{"formula": "F solutes at the symmetric Σ11 (113)[1-10] tilt boundary in fcc Ir", "case": "areal solute density 1.17 atoms/nm²", "xc": "RPBE", "remark": "the same calculation in r2SCAN missed its lab check", "segregation energy from its most stable site in bulk Ir (negative if bound) (most stable site) [eV]": -1.08}